We ran rev-vdW-DF2 on the (001) surface of CdHfF6 (space group Fm-3m) (12.6 Å film) and found that its ionisation energy is 9.80 eV.